Calculated properties

When the removal of one surface atom as SiF4(g) on restructured amorphous SiO2 bearing OH groups, of which 4.1 per nm² have been replaced with fluorine (1.45 nm^2 surface supercell) is calculated with RPBE//r²SCAN+rVV10 (remark: not checked against measurements; a rebuilt layer, which a real surface needn't reach; an upper bound; one patch of a glass that a learned potential made), the removal energy at the easiest site found, with any ligands taken from the surface is 7.18 eV.
When a substitutional Ir impurity at the Hf site (Ir_Hf) in monoclinic HfO2 (overall spin moment 3 μB when the defect charge is +2, 2 μB when it is +1, metastable arrangement when it is +1) is calculated with HISS (remark: the spin is unsure; the carrier changes its orbital on the way; the host also self-traps holes; such barriers missed their lab check, and real ones can be far lower), the classical hole capture barrier at charge +1 from the configuration coordinate diagram is 0.02 eV and the ΔE_b for h⁺ capture (Marcus), initial charge state +1 is 0.01 eV.
When a substitutional B impurity at the C site neighboring a substitutional O impurity at the C site (B_C–O_C) in 4H-SiC (4H polytype, charge -1, C1 symmetry, atom: the defect's O, with 2 Si as neighbours) is calculated with r²SCAN, the largest principal self-force constant with all other atoms frozen is 41.3 eV/Å², the self-force constant along the middle principal axis with the rest of the lattice frozen is 9.70 eV/Å² and the smallest eigenvalue of the on-site force-constant matrix with all other atoms held fixed is 6.21 eV/Å².
We ran r²SCAN+rVV10 on Y-doped layered hexagonal Al0.83Sc0.17N (4.17% of cation sites, layers held flat) (fully relaxed, single Al38Sc8Y2N48 SQS) and found that its unit-cell volume per cation site is 21.23 Å^3 and its c-to-a ratio is 1.262.
We ran r²SCAN molecular dynamics on one impact of a neutral 25 eV H atom on monolayer MoS2 (incident along the normal, aimed at a point 0.1 Å from the highest Mo atom, on a line that passes 1.77 Å from S at the top and 1.80 Å from S at the top, slab at 0 K) (remark: not checked against measurements; one trajectory, not a mean) and found that its number of substrate bonds left broken is 0.00.
When gaseous Al(EtCp)Me2 (name: (ethylcyclopentadienyl)dimethylaluminium) is calculated with ωB97M-V//ωB97X-D3(BJ), the C 2p character of the orbital vacated on vertical ionization is 91 %, the C 2s character of the orbital vacated on vertical ionization is 4 % and the RMS radius of the vertically ionized orbital is 2.3 Å.
When a substitutional Cu impurity at the Ga site neighboring a vacancy on the As sublattice (Cu_Ga–V_As) in zinc-blende GaAs (F-43m) (most stable configuration of each charge state) is calculated with HSE, the formation energy change ΔE_form at the VBM for defect charge -1 and a -1.5% hydrostatic change in cell volume is -106 meV, the formation energy change ΔE_form at the VBM for defect charge -1 and a +1.5% hydrostatic change in cell volume is 84 meV, the formation energy relative to the unstrained crystal at -2% biaxial strain in the (001) plane, most stable orientation, defect charge -1, Fermi energy at the valence band edge is -412 meV, the formation energy relative to the unstrained crystal at +2% biaxial strain in the (001) plane, most stable orientation, defect charge -1, Fermi energy at the valence band edge is -104 meV, the strain-induced shift in formation energy for the lowest-energy defect orientation, uniaxial stress along [110], -1% strain, q = -1, E_F = E_VBM is -177 meV and the strain-induced shift in formation energy for the lowest-energy defect orientation, uniaxial stress along [110], +1% strain, q = -1, E_F = E_VBM is -32 meV.
We ran HSE06-D3(BJ)//r²SCAN+rVV10 on the reaction Si (adatom) + As (top layer) → Si (top layer) + As (adatom) (incorporation of an adatom) on clean Si(001)-2×1, with its top layer of As (2.36 nm² cell) (remark: not checked against measurements) and found that its reaction energy for incorporation (negative = exothermic) is 0.09 eV.
We ran rev-vdW-DF2 on *Si2H6 → *SiH3SiH2 + *H on Ru(0001) predosed with oxygen to 5.9 atoms nm⁻² (cell cross-section 1.02 nm^2) (remark: this method missed its lab check on clean surfaces' barriers; an adsorbate has partly split; it may split as it lands) and found that its activation energy from the adsorbed reactant is 0.04 eV.
We ran ωB97M-V//ωB97X-D3(BJ) on the gas-phase dissociation BHMeCl⁻ → BHMe + Cl⁻ (remark: not checked against measurements; the ion is at best metastable) and found that its ΔE_diss(0 K) is 1.52 eV.
When N on O's site in amorphous InGaZnO4 is calculated with DD-PBE0 (remark: a learned potential made the glass; not checked against measurements, and a related check on crystals missed; a single hole may be bound too weakly), the standard deviation over sites of the effective correlation energy U is 0.54 eV.
We ran CCSD(T)//ωB97X-D3(BJ) on Te(OH)(g) dissociating to Te(g) and OH(g) (remark: not checked against measurements) and found that its bond dissociation energy (BDE) at 0 K is 2.60 eV.
When one HCl molecule in hybrid organosilica glass (SiCOH) with CH2 substituted for one in four bridging oxygens (simulation cell Si32C16O48H32) (site of lowest insertion energy in one supercell, nearest atom of the unperturbed glass 3.13 Å from its center, tightest contact H–O 1.82 Å) is calculated with rev-vdW-DF2 on r²SCAN+rVV10 geometries (remark: not checked against measurements; the glass is a bond-switching model), the insertion energy (from the gas phase, negative when bound) is -0.50 eV.
We ran DFT-LDA on wurtzite Al0.83Sc0.17N with In on 2.08% of the cation sites (stress-free, one quasi-random Al39Sc8InN48 cell, uniform polarization reversal through the layered hexagonal structure) (remark: not checked against measurements) and found that its switching barrier E_b is 124.2 meV per formula unit, its energy of the polarization-reversed state with respect to the starting state, for a fixed dopant arrangement is 1.3 meV per formula unit and its switched charge density along c divided by two (P_s) is 124.7 μC/cm2.
We ran scalar-relativistic CCSD(T) on an isolated pair of neutral H and Pb atoms (lowest electronic state found, head-on collision, by centre-of-mass energy) (remark: not checked against measurements) and found that its closest-approach distance at 300 eV is 0.387 Å, its closest-approach distance at 1000 eV is 0.2304 Å and its closest-approach distance at 3000 eV is 0.1341 Å.
We ran GGA-PBEsol on B-doped layered hexagonal GaN (8.33% of cation sites, layers held flat) (Ga44B4N48 SQS supercell, one configuration, coherent with wurtzite (0001) at +3% biaxial strain) (remark: not checked against measurements) and found that its a-axis lattice constant is 3.224 Å and its lattice constant c is 4.921 Å.